First-principles data

GFN1-xTB (tight binding) predicts that In$_4$NP$_2$As in P3m1, no. 156 has an average volume per atom of 24.5 Å³ per atom.
r²SCAN predicts that Ge$_2$Si in I4/mmm, no. 139 (initially I4/mmm) has an average volume per atom of 19.2 Å³ per atom.
PET-MAD-S 1.6 (machine-learned potential) predicts that Pb2Si3C2Ge3 in R3m has an average volume per atom of 19.9 Å³ per atom.
r²SCAN gives In$_4$As$_3$Sb in R3m, no. 160 an average volume per atom of 30.2 Å³ per atom.